* CH4 in I-43m, at 1 GPa: vdW-DF mean electron mass 0.66 m_e
* triclinic CdAuF5 in P-1: MVS (remark: doubtful) mean electron mass 4.01 m_e
* monoclinic C10H8N6 in P21/c: r²SCAN+D4 mean electron mass 3.21 m_e
* triclinic Pb4Cd2O4BrCl3 in P1, +1.5% biaxial strain in the (010) plane, other dimensions held: rVV10 mean electron mass 0.51 m_e